Calculated properties

| compound | space group | system | theory | calculated bandgap energy [eV] | measured |
|---|---|---|---|---|---|
| Li2SnMoO6 | R3 | - | GW (G0W0@PBE) | 3.4 | - |
| rhombohedral Na2TaNbO6 | R3, #146 | - | GGA-PBE | 4.3 | - |
| orthorhombic Ca2Cu | Pnma, #62 | +3.6% strain along the [100] axis, no transverse cell relaxation | GGA-PBEsol | 0.0 | - |
| hexagonal diamond Sn | - | -1% (11-20) biaxial strain | GGA-PBEsol | 0.0 | unstrained Sn (α, Fd-3m): band gap = 0.0 eV (0 K) |